First-principles data

Within DFT (PBEsol), YbLa2O4I (P4/mmm) (+1% biaxial strain in the (001) plane) (remark: 4f levels left out) is found to have an elastic strain energy of 2.108 meV atom⁻¹ and a direction-averaged in-plane stress σip (positive for tension) of 1.919 GPa.
Within r2SCAN meta-GGA, CoGeHf (No. 62) (+2.4% (001) biaxial strain) (remark: doubtful) is found to have an elastic strain energy of 13.56 meV atom⁻¹.
ordered In₀.₅Ga₀.₃₇₅Al₀.₁₂₅As (No. 115) (ε_[110] = -3%, uniaxial) was studied in r2SCAN meta-GGA, where its elastic strain energy equals 4.604 meV atom⁻¹ and its uniaxial stress σ (positive in tension) equals -1.848 GPa.
Ca₂Cu₆P₅ (No. 139) (-1.6% (001) biaxial strain) was studied in CHGNet 0.3.0 (machine-learned potential), where its elastic strain energy equals 2.318 meV atom⁻¹ and its direction-averaged in-plane stress σip (positive for tension) equals -1.458 GPa.
Within PET-MAD-S 1.6 (machine-learned potential), CGe₁₃Si₂ (No. 156) (-1% (0001) biaxial strain) is found to have an elastic strain energy of 2.320 meV atom⁻¹ and a direction-averaged in-plane stress σip (positive for tension) of -1.794 GPa.
CoFe₄Ni₂ (No. 42) (+1% (001) biaxial strain) was studied in PET-OMat-S (machine-learned potential), where its elastic strain energy equals 2.093 meV atom⁻¹ and its direction-averaged in-plane stress σip (positive for tension) equals 2.884 GPa.
Within r2SCAN meta-GGA, Ag₃Pt₄Sn (No. 139) (-1.2% (110) biaxial strain) is found to have an elastic strain energy of 3.493 meV atom⁻¹ and a direction-averaged in-plane stress σip (positive for tension) of -2.823 GPa.
Pd₅Re (No. 65) (+1.2% (001) biaxial strain) was studied in PET-OMat-S (machine-learned potential), where its elastic strain energy equals 3.101 meV atom⁻¹ and its direction-averaged in-plane stress σip (positive for tension) equals 2.673 GPa.
Within MACE-MPA-0 (machine-learned potential), ordered Mg₀.₂₅Hg₀.₇₅S₀.₅Se₀.₅ (No. 160) (-1% (0001) biaxial strain) is found to have an elastic strain energy of 1.436 meV atom⁻¹ and a direction-averaged in-plane stress σip (positive for tension) of -0.827 GPa.
Within DFT (PBEsol), Cu₂Se₄Tl₂Zr (No. 12) (+1% biaxial strain in (001), no Poisson relaxation) is found to have an elastic strain energy of 1.353 meV atom⁻¹ and a direction-averaged in-plane stress σip (positive for tension) of 1.077 GPa.
Within OFR2, ordered Ga₁.₇₅Al₀.₂₅NP (No. 156) (+1.12% shear deformation between [0001] and [11-20]) is found to have an elastic strain energy of 0.328 meV atom⁻¹ and a σ_shear of 0.585 GPa.
cubic CaO₃Si perovskite (-0.75% (001) biaxial strain) was studied in rigid-ion Morse (force field), where its elastic strain energy equals 0.824 meV atom⁻¹ and its direction-averaged in-plane stress σip (positive for tension) equals -1.843 GPa.